## Zr$_2$AuC (space group Cmcm, #63), (001)-oriented surface, 7.0 Å film
HSE06 results
remark: doubtful: it includes the strain energy of another functional's geometry
surface energy per unit area: 1.74 J/m2

## Nb$_8$Ir (space group I4/mmm, #139), (100)-oriented surface, 14.5 Å film
r2SCAN results
surface energy per unit area: 2.90 J/m2

## ordered Hf$_{0.5}$Ti$_{0.5}$Ni (space group P2$_1$/m, #11), (100)-oriented surface, 14.2 Å film
r2SCAN results
surface energy per unit area: 1.82 J/m2

## ordered Zr$_{0.5}$Ti$_{0.5}$Si$_2$ (space group Pmma, #51), (100)-oriented surface, 7.2 Å film
MS0 results
remark: doubtful: it includes the strain energy of another functional's geometry
surface energy per unit area: 1.56 J/m2

## Ca$_3$Mg$_2$Ga (space group Cmmm, #65), (010)-oriented surface, 16.1 Å film
PET-OMat-S (machine-learned potential) results
surface energy per unit area: 0.54 J/m2

## YScAg$_4$ (space group Cmmm, #65), (100)-oriented surface, 10.2 Å film
r2SCAN+rVV10 results
surface energy per unit area: 1.29 J/m2

## Hf2IrPd (space group Cmcm), (010) surface, 9.6 Å film
optB88-vdW results
remark: doubtful: it includes the strain energy of another functional's geometry
surface energy per unit area: 2.13 J/m2

## Hg3STe2 (space group Imm2), (100) surface, 11.2 Å film
LDA results
surface energy per unit area: 0.26 J/m2

## InAs (space group P42/mnm), (001) surface, 8.6 Å film
r2SCAN results
surface energy per unit area: 0.53 J/m2
experimental value: InAs (F-43m): surface energy 0.43 J/m² (single crystal, (110) face, indentation)

## SrCa$_2$MgAu$_4$ (space group R-3m, #166), (10-10)-oriented surface, 7.2 Å film
r2SCAN+D3(BJ)-ATM results
remark: doubtful: it includes the strain energy of another functional's geometry
surface energy per unit area: 0.88 J/m2

## Mg$_6$La$_2$Ge$_3$ (space group P-62m, #189), (10-10)-oriented surface, 14.2 Å film
r2SCAN+SOC results
remark: doubtful: it includes the strain energy of another functional's geometry
surface energy per unit area: 1.01 J/m2

## Fe$_2$Al (space group I4$_1$/amd, #141), (001)-oriented surface, 5.6 Å film
HSE06 results
remark: doubtful: it includes the strain energy of another functional's geometry
surface energy per unit area: 1.79 J/m2

## Sc2Te3 (space group R-3c), (10-11) surface, 8.9 Å film
HISS results
remark: doubtful: it includes the strain energy of another functional's geometry
surface energy per unit area: 0.75 J/m2

## Sc6ZnTe2 (space group P-62m), (10-10) surface, 20.0 Å film
r2SCAN+SOC results
remark: doubtful: it includes the strain energy of another functional's geometry
surface energy per unit area: 0.91 J/m2

## Sc$_4$Rh$_3$Cu (space group P4/mmm, #123), (110)-oriented surface, 11.2 Å film
SevenNet-l3i5 (machine-learned potential) results
surface energy per unit area: 1.11 J/m2

## L12 TaRh$_3$ (space group Pm-3m, #221), (111)-oriented surface, 6.7 Å film
PBEsol results
surface energy per unit area: 2.80 J/m2

## Mg$_5$LaY$_2$ (space group I4/mmm, #139), (100)-oriented surface, 13.2 Å film
PET-OMAD-S (machine-learned potential) results
surface energy per unit area: 0.79 J/m2

## Hf2Sb (space group I4/mmm), (001) surface, 9.4 Å film
HSE06 results
remark: doubtful: it includes the strain energy of another functional's geometry
surface energy per unit area: 2.55 J/m2

## PbCdOCl$_2$ (space group P2$_1$/c, #14), (010)-oriented surface, 12.1 Å film
r2SCAN results
surface energy per unit area: 0.22 J/m2

## Zr$_3$SiN (space group Cmcm, #63), (100)-oriented surface, 6.9 Å film
r2SCAN+SOC results
surface energy per unit area: 2.34 J/m2

## Ir$_3$RhCo$_4$ (space group R3m, #160), (11-20)-oriented surface, 4.0 Å film
r2SCAN results
remark: doubtful
surface energy per unit area: 2.62 J/m2

## Ni$_3$N (space group P6$_3$22, #182), (11-20)-oriented surface, 9.1 Å film
r2SCAN results
surface energy per unit area: 2.03 J/m2

## Lu2Ni2In (space group P4/mbm), (100) surface, 3.6 Å film
PBEsol results
surface energy per unit area: 1.49 J/m2

## CsAcSSe (space group R3m), (11-20) surface, 6.7 Å film
r2SCAN results
surface energy per unit area: 0.61 J/m2